GGA-PBEsol predicts that the Va_Ti (q = 0) defect (site 2 of 3) in trigonal Ti5ZrC6 (No. 164) (48-atom cell, from the pure elements) (remark: doubtful: the cell's symmetry or starting geometry may have kept it from a lower structure) has a ΔEf of 9.50 eV.
r²SCAN predicts that a neutral Ir vacancy (site 2 of 2) in WRuIr2O8 (Cmm2) (24-atom cell, from the pure elements) has a ΔEf of 1.21 eV.
r²SCAN+rVV10+SOC gives the Va_Te (q = 0) defect in monoclinic HfTeSe4 (No. 12) (36-atom cell, from the pure elements) (remark: doubtful: it includes the strain energy of another functional's geometry) a ΔEf of 1.39 eV.
r²SCAN gives the Te_Mo (q = 0) defect (site 1 of 2) in hexagonal Mo6BaTe6 (No. 174) (26-atom cell, from the pure elements) a ΔEf of 2.74 eV.